First-principles data

amorphous SiO$_2$ terminated with 2.1 OSiMe3 and 2.1 OH per nm², C atom (in C6H10; bonded to 2 H and 2 C; one of 2 alike) of reacted 3-hexyne (turned into C7H13 (with CH3 from the slab, on Si)), at a coverage of 0.69/nm² by PBEsol ΔSCF on r2SCAN+rVV10 geometries (remark: not checked against measurements; one small patch, and a learned potential made the glass; the surface is metastable, as it has a lower form; other products may be lower) => core-level C 1s binding-energy shift (relative to C bonded to 2 H and 2 C in gaseous hexyne) -1.70 eV
hydrogen interstitial (H_i) in amorphous Ga-Zn oxide with Ga:Zn = 1:5, E$_F$ = E$_{CBM}$, μ = ½E(H$_2$) by r2SCAN (remark: a learned potential made the glass; not checked against measurements) => std. dev. over samples of E$_f$ at the most stable site, charge +1 0.19 eV